Simulation summary

Crystal & System & Functional & Remark & Out-of-plane polar cation-anion offset in cation plane 7 [Å] & Out-of-plane polar cation-anion offset in cation plane 8 [Å] \\
\hline
a shorted capacitor of wurtzite Al0.67Sc0.33N (0001) between Ti-ended TiN(111) electrodes & 8 cation planes thick, ordered alloy with zigzag chains of the rarer cation, rock-salt TiN strained to fit the film, abrupt single-domain model, polarized from bottom to top, with one added H atom in the layer of cation plane 5 from the bottom, one per 55 Å², neutral cell, planes counted from the interface that the polarization points away from & r2SCAN+rVV10 & not checked against measurements; the electrode is strained by up to 5.6% & 0.58 & 0.61 \\